DFT results

[HSE06 hybrid DFT] 4H-SiC in P63mc, interstitial Rh, in its lowest form at each charge (remark: not checked against measurements): transition level above valence band (0/-1) = 1.65 eV, pressure coefficient of the transition level's height above the valence band (0/-1) = -6 meV/GPa, pressure coefficient of the transition level's depth below the conduction band (0/-1) = 9 meV/GPa
[HSE06 hybrid DFT] V_O near the a-HfO2/a-InGaZnO4 interface, 6.3 Å into the amorphous InGaZnO4 from interface 1 (remark: one site in one model; the glass itself may hold the carrier; a nearby site is lower; a lower state of another sort isn't counted; includes a wider rearrangement of the stack; a lower structure may be missing; this method missed its lab check): transition level above valence band of amorphous InGaZnO4 (+2/0) = 2.40 eV
[rev-vdW-DF2] the reaction CH3C(CH3)OH* → CH3C(CH2)OH* + H* on Ru(0001) (remark: not checked against measurements): reaction energy (each species adsorbed separately) = -0.53 eV
[r²SCAN+rVV10] vacancy-compensated Sr-doped Pca2₁ Hf0.5Zr0.5O2, Sr on 3.12% of cation sites and vacancies on 1.56% of O sites, (001) film at +1% biaxial strain, one quasi-random Zr16Hf15SrO63 cell: volume per cation site = 34.24 Å³, mean polar displacement of the anions from their fluorite sites = 0.271 Å, mean in-plane stress (positive if tensile) = 4.3 GPa
[transition-state theory with Eckart tunneling on PBE0-D3(BJ)//ωB97X-D3(BJ)] gas-phase reaction SiCl(CH3)3 + CH3OH → Si(CH3)3(OCH3) + HCl (remark: the same calculation in ωB97M-V missed its lab check on rates): log10 of the rate constant in cm³ molecule⁻¹ s⁻¹ (100 °C, high-pressure limit) = -28.1, log10 of the rate constant in cm³ molecule⁻¹ s⁻¹ (200 °C, high-pressure limit) = -25.2, log10 of the rate constant in cm³ molecule⁻¹ s⁻¹ (300 °C, high-pressure limit) = -23.3, log10 of the rate constant in cm³ molecule⁻¹ s⁻¹ (400 °C, high-pressure limit) = -22.0
[r²SCAN+rVV10] tetragonal (P42/nmc) HfO2:Sc with Sc at a cation-site fraction of 6.25% and compensating V_O at an O-site fraction of 1.56%, clamped to the polar phase's (001) plane at -3% biaxial strain, in its own lowest orientation, one quasi-random Hf30Sc2O63 cell: volume per cation site = 32.06 Å³, mean in-plane stress (positive if tensile) = -9.7 GPa
[rev-vdW-DF2] the reaction Mo((CH3)3CN)2(N(CH3)2)2* + H* → Mo((CH3)3CN)2(N(CH3)2)* + HN(CH3)2* on Mo(321) (remark: this method missed its lab check; only an estimate, as no saddle converged): activation barrier from the separately adsorbed reactants = 1.45 eV
[DFT (PBEsol)] adsorbed Ag cluster of size n = 3 on Ti(0001), lowest form found, unreacted with the surface (remark: the same calculation in r2SCAN+rVV10 missed its lab check; the program warned about an electronic state; the slab's magnetism may be an artefact): binding energy per atom against isolated adatoms (positive if bound) = 0.08 eV, energy to detach one atom as an isolated adatom = 0.15 eV, energy per atom relative to the bulk metal = -0.27 eV, binding energy per atom against free atoms (positive if bound) = 3.36 eV
[optB88-vdW//r²SCAN+rVV10] a-SiO2 (4.1 OH/nm²), reaction [C7H18NO2Si]* + Ru(tmm)(CO)3 → [C7H18NO2Si]Ru(tmm)(CO)2* + CO (Ru(tmm)(CO)3 = tricarbonyl(trimethylenemethane)ruthenium) at a full inhibitor layer of (3-aminopropyl)triethoxysilane (bound by APTES + H* → SiC7H18NO2* + C2H6O; 1.4 per nm²), 1.45 nm² cell (remark: not checked against measurements; one patch of a glass that a learned potential made; other bonds change too; the slab has a lower form): reaction energy (from the separated reactants to the adsorbed products) = 0.04 eV, reaction energy (from the separated reactants to the separated products) = 0.05 eV
[RPBE//r²SCAN+rVV10] hydroxylated bixbyite In2O3(111), with 3.4 bridging OH per nm², after adsorbing 2.3 HF per nm², removal of one surface atom as H2O(g), 1.78 nm² cell (remark: not checked against measurements; a rebuilt layer, which a real surface needn't reach; an upper bound): removal energy (at the easiest site found, with any ligands taken from the surface) = 0.67 eV
[r2SCAN meta-GGA] wurtzite AlN in P63mc, vacancy of N next to interstitial H, charge 0, Cs symmetry, local vibrational mode: the 3rd highest of 3, a bend or wag of H across its bonds to Al and Al: share of the mode's kinetic energy (on the defect's H) = 0.83, angle of the motion from the c axis (for the defect's H) = 9 degrees
[HSE06 hybrid DFT] InGaZnO4 in P2/m, N migration by the interstitial mechanism, with its cations ordered, path: the lowest for long-range travel along one line, charge +3 (remark: a rival form or path lies close; not checked against measurements): lowest principal value of the saddle's elastic dipole less the ground state's orientation average (positive if it expands the crystal) = -7.8 eV, middle principal value of the saddle's elastic dipole less the ground state's orientation average (positive if it expands the crystal) = -7.0 eV, highest principal value of the saddle's elastic dipole less the ground state's orientation average (positive if it expands the crystal) = 1.2 eV